Calculated properties

SnGaInZnN₄ in Amm2, #38, Cm ordering, 50% unlike pairs / AM05 (remark: doubtful: it includes the strain energy of another functional's geometry) / energy of formation -0.18 eV/atom
Zr₂GeC MAX phase in P6₃/mmc, #194 / PBEsol / energy of formation -0.91 eV/atom